crystal; symmetry; theory; result
tetragonal AgBa2Ge4Zn3; P-4m2; r2SCAN meta-GGA; "states at the Fermi level per eV per atom of its element (Ba 5d) 0.26; states at the Fermi level per eV per atom of its element (Ag 4d) 0.11; states at the Fermi level per eV per atom of its element (Zn 3d) 0.014; states at the Fermi level per eV per atom of its element (Ge 4s) 0.027; states at the Fermi level per eV per atom of its element (Ge 4p) 0.51"
tetragonal Mg2PdPt2Sc2Zn; P-4m2; r2SCAN meta-GGA; "states at the Fermi level per eV per atom of its element (Sc 3d) 0.84; states at the Fermi level per eV per atom of its element (Pd 4d) 0.19; states at the Fermi level per eV per atom of its element (Pt 5d) 0.21; states at the Fermi level per eV per atom of its element (Zn 3d) 0.010"
monoclinic Ge4PtRh2; C2/m; r2SCAN meta-GGA; "states at the Fermi level per eV per atom of its element (Rh 4d) 0.37; states at the Fermi level per eV per atom of its element (Pt 5d) 0.18; states at the Fermi level per eV per atom of its element (Ge 4s) 0.040; states at the Fermi level per eV per atom of its element (Ge 4p) 0.28"
orthorhombic AlCu5Si2; Pbam; r2SCAN meta-GGA; "states at the Fermi level per eV per atom of its element (Cu 3d) 0.097; states at the Fermi level per eV per atom of its element (Al 3p) 0.18; states at the Fermi level per eV per atom of its element (Si 3p) 0.37"
NbIr3Al2; P4/mmm; r2SCAN meta-GGA; "states at the Fermi level per eV per atom of its element (Nb 4d) 0.69; states at the Fermi level per eV per atom of its element (Ir 5d) 0.23; states at the Fermi level per eV per atom of its element (Al 3p) 0.082"
orthorhombic Rh4Si4Y3; Immm; r2SCAN meta-GGA; "states at the Fermi level per eV per atom of its element (Y 4d) 0.53; states at the Fermi level per eV per atom of its element (Rh 4d) 0.37; states at the Fermi level per eV per atom of its element (Si 3p) 0.35"
GdY2PdPt2In3; Amm2; r2SCAN meta-GGA; states at the Fermi level per eV per atom of its element (In 5p) 0.73
rhombohedral Al4Ir2LaRu; R-3m; r2SCAN meta-GGA; "states at the Fermi level per eV per atom of its element (La 5d) 0.93; states at the Fermi level per eV per atom of its element (La 4f) 0.078; states at the Fermi level per eV per atom of its element (Ru 4d) 0.40; states at the Fermi level per eV per atom of its element (Ir 5d) 0.39; states at the Fermi level per eV per atom of its element (Al 3p) 0.20"